Calculated properties

Crystal, System, Theory, Remark, Co partial atomic charge (IAO) [e], net charge on the NO₃ ligand from IAO population analysis [e], IAO group charge averaged over the water ligands [e], IAO partial charge of the OH ligand [e], Intrinsic atomic orbital (IAO) charge of the most positive hydrogen [e]
aqueous-phase [Co(NO₃)(OH)(H₂O)₄]+, "octahedral, singlet, ligand bound by 1 O; ligand, in any protonation state: nitrate", ωB97M-V/SMD//B3LYP-D4 with no outer waters, "a closed shell was kept, though an open one is lower", 1.48, -0.69, 0.19, -0.54, 0.450